Computed values

Within r²SCAN, dissolved Cd in Rh in Fm-3m (remark: this method missed its lab check on differences between solutes) is found to have an equilibrium activation energy of diffusion by vacancies, from its most stable site of 3.45 eV.